compound & symmetry & system & theory & remark & result \\
\hline
the gas-phase dissociative ionization e⁻ + AlCl(OSiMe3) → AlCl⁺ + OSiMe3 + 2 e⁻ & - & - & PBE0-D3(BJ)//ωB97X-D3(BJ) & not checked against measurements & 0 K thermochemical threshold energy 12.78 eV \\
hexagonal NbN & P-6m2 & Co diffusing by the vacancy mechanism, on the Nb sublattice, in a pair with one Nb vacancy & optB86b-vdW on r2SCAN geometries & - & magnetic moment of the cobalt atom in the minimum-energy configuration 0.0 μ_B \\
initially bare rutile-phase TiO$_{2}$(110) with O replaced by F (2 F per O) at an areal density of 0.9 O nm⁻² & - & reaction O(surface) + 2 HF(g) → 2 F(surface) + H2O(g), surface area of 1.15 nm² per cell & r2SCAN+rVV10 & not checked against measurements; a rebuilt layer, which a real surface needn't reach; sensitive to the slab's thickness & average ΔE of reaction over the coverage range from zero to the present coverage -2.06 eV \\
TS geometry for migration of atomic sulfur into the NiSi(111) surface terminated by both Ni and Si & - & axes b < a < c, 1.3 S atoms/nm², between its most stable site up to 2.15 Å deep and that 2.15 to 4.3 Å deep & rev-vdW-DF2 & the saddle leads to a state with a displaced host atom & maximum host-atom displacement 1.55 angstrom; elastic energy of the host crystal 3.50 eV \\
diamond cubic Si & - & As$_{i}$, net spin moment: 1 μB for charge 0, 0 μB for charge -1 & DD-r2SCAN & such values missed their lab check & E$_{rel}$ (q = 0, from the q = -1 geometry) 0.12 eV; E$_{rel}$ (q = -1, from the q = 0 geometry) 0.12 eV \\
wurtzite ZnO & P63mc & N on O's site next to a vacancy of O, charge 0, spin 1/2, about Cs symmetry & PBEsol on HSE06 geometries & this charge is never the stable one & total spin-up minus spin-down population of the N atoms 0.07 electrons; total spin-up minus spin-down population of the O atoms 0.38 electrons; total spin-up minus spin-down population of the Zn atoms 0.55 electrons \\
a free-standing (0001) film of 7 cation layers cut from wurtzite (P63mc) AlN & - & bare & r2SCAN+rVV10 & this method missed its lab check; it may have no barrier to the lower form; only metastable & interlayer relaxation between cation layers 1 and 2 relative to the bulk (numbered from the positive polar surface) 0.4 %; interlayer relaxation between cation layers 2 and 3 relative to the bulk (numbered from the positive polar surface) -1.4 %; interlayer relaxation between cation layers 3 and 4 relative to the bulk (numbered from the positive polar surface) -1.5 %; interlayer relaxation between cation layers 4 and 5 relative to the bulk (numbered from the positive polar surface) -1.5 %; interlayer relaxation between cation layers 5 and 6 relative to the bulk (numbered from the positive polar surface) -1.3 %; interlayer relaxation between cation layers 6 and 7 relative to the bulk (numbered from the positive polar surface) -1.5 % \\
hydrogen interstitial (H_i) in a-In-Ga-Zn-O with In:Ga:Zn = 5:1:3 & - & charge state -1, H bonded to Zn (1.68 Å) and In (1.89 Å), closest O 2.40 Å away from H & r2SCAN meta-GGA & a learned potential made the glass; this method's wavenumbers just missed their lab check & harmonic ν$_{max}$ of H 1501 cm-1; H Bader charge -0.42 e \\
dissociation of SiI$_{2}$N(C(CH$_{3}$)(NCH$_{3}$))(CH$_{3}$)* into SiIN(C(CH$_{3}$)(NCH$_{3}$))(CH$_{3}$)* and I* on Si-terminated NiSi$_{2}$(111) & - & - & harmonic transition-state theory on rev-vdW-DF2 & this method missed its lab check on barriers; no saddle was found on the path & log10 k$_{fwd}$ (s⁻¹) at 200 °C 13.0; log10 k$_{fwd}$ (s⁻¹) at 300 °C 13.1; log10 k$_{fwd}$ (s⁻¹) at 400 °C 13.1; log10(k$_{rev}$/s⁻¹) at 300 °C, per site at unit coverages 9.5 \\
(0001)-oriented β-Si$_{3}$N$_{4}$ functionalized with OH (6.0 nm⁻²) and NH (6.0 nm⁻²) & - & ordered monolayer of the silanetriol C11H26O4Si (O-H* + R-Si(OH)3 → O-Si(OH)2R* + H2O, R = 11-hydroxyundecyl), 2 molecules/nm², 1 per cell & r2SCAN+rVV10 on rev-vdW-DF2 geometries & this kind of calculation missed its lab check; such changes were mostly too negative; the silanes aren't cross-linked & work function change upon coating (vacuum level shift, no band bending) -0.80 eV \\
interstitial molecular O$_{2}$ in low-density amorphous InGaZnO$_{4}$ (ρ = 5.24 g/cm³) & - & site: beside a void, form at q = 0: triplet O$_{2}$, metal bonds: none on either O, E$_{C}$ − E$_{F}$ = 0 eV, reference: O$_{2}$(g) & HISS & a learned potential made the glass; not checked against measurements, and a related check on crystals missed; without dispersion; one site in one model & formation energy at charge 0 0.25 eV; formation energy at charge -1 -0.22 eV; formation energy at charge -2 -0.70 eV \\
product complex of the gas-phase ligand exchange MoO2(acac)2 + Si2H6 → MoH(O)2(acac) + CH3C(O)CHC(CH3)OSiH2SiH3 & - & singlet; acac: acetylacetonate & ωB97X-D3(BJ) & - & entropy minus the summed entropies of the isolated reactants, all at 1 bar and 298 K -164.1 J/(mol K); overall charge on the first reactant's atoms by Hirshfeld (stockholder) partitioning 0.06 e \\